CeHf2N4 (cerium hafnium nitride) (Cmcm, orthorhombic), (131)-oriented surface | r2SCAN+rVV10 | specific surface energy 1.85 J/m²
La6Ga11TaO28 (C2), (11-1) surface | r2SCAN (remark: perhaps lowered by a distortion) | specific surface energy 1.25 J/m²